Calculated properties

Task: estimate the LAK on r²SCAN geometries result for an In atom (bonded to 4 O and 1 H; to 5 O without the defect; 1.97 Å from the defect) at an O vacancy holding two H (charge +2; as one H on metal and a hydroxyl; the missing O was bonded to 2 In and 1 Zn; nearest metals In at 2.0 Å, In at 2.3 Å, Zn at 2.7 Å, Ga at 3.4 Å and Ga at 3.6 Å) in non-crystalline InGaZnO4 (remark: such values missed their lab check, which had only other elements; a learned potential made the glass; the structure isn't a minimum in HSE06).
Answer: ¹¹⁵In C_Q -220 MHz

Q: What does RPBE on rescaled PBEsol geometries give for the step along [1-210] (that of faces tilted towards (10-10)) on the (10-11) surface of Ru (ruthenium) (space group #194) ((20-21) vicinal slab, no reconstruction, step height 1 layer, terrace width 8.5 Å, short first interlayer spacing on the terrace, second-lowest-energy step-edge termination (PBEsol), minimum coordination number 6 at Ru) (remark: the same calculation in r2SCAN+rVV10 missed its lab check; depends on the convention for the terraces' area, here their perpendicular projection)?
A: The step energy per repeat unit along the edge is 681 meV and the formation energy per unit length of step edge is 249.7 meV/Å.